First-principles data

Within PBEsol, TaTi2SiC4 [P3m1] is found to have a ΔHf of -0.1 eV atom⁻¹.
Within PBEsol, YLuH4S4Cl2 [Pm, No. 6] is found to have a ΔHf of -1.2 eV atom⁻¹.
Within r²SCAN, CuCo2Al3 [P4/mmm, No. 123] is found to have a ΔHf of -0.4 eV atom⁻¹.
Within PBEsol, Sr2SbSnP [P21/m, No. 11] is found to have a ΔHf of -0.8 eV atom⁻¹.